Computed values

We ran HSE06 (partly with r²SCAN force constants) + T-matrix and Boltzmann transport on Sc replacing C in β-CSi (defect charge +3, off-center Sc resembling an interstitial next to a vacancy, scattering by free carriers excluded, 1e20 defects per cm³) (remark: the same calculation in r2SCAN missed its lab check on dopants that give free carriers; the defect's scattering is probably a little low; from a small supercell, whose images affect the defect strongly; rough, as an atom is too loosely held to be harmonic) and found that its drop in κ<sub>lat</sub> at room temperature is 74 % and its additional thermal resistivity at room temperature is 5.3 m K/kW. We ran HSE06 (partly with r²SCAN force constants) + T-matrix and Boltzmann transport on F at an interstitial site in diamond (C) (1 × 10²⁰ cm⁻³ neutral defects, each with 1 unpaired spin) (remark: the same calculation in r2SCAN missed its lab check; leaves out scattering by the defect's spin or reorientation; from a small supercell, whose images affect the defect strongly; rough, as an atom is too loosely held to be harmonic) and found that its drop in κ<sub>lat</sub> at room temperature is 66 % and its additional thermal resistivity at room temperature is 0.73 m K/kW.